DFT results

At the HSE06 level, an AcLi₂BS₄(1 0 0) slab in I4̄2m (12.6 Å thick) shows a surface energy γ of 0.69 J/m².

At the r2SCAN level, a MoTiC₂(101̄0) slab in R3̄m (3.5 Å thick) shows a surface energy γ of 2.79 J/m².

At the LDA level, the (110) surface of Sr2Zn3 in Cmce (9.9 Å film) (remark: doubtful: it includes the strain energy of another functional's geometry) shows a surface energy γ of 0.69 J/m².

At the r2SCAN level, an Al₅NiPd₄(1 1 0) slab in P4/mmm (6.3 Å thick) shows a surface energy γ of 1.42 J/m².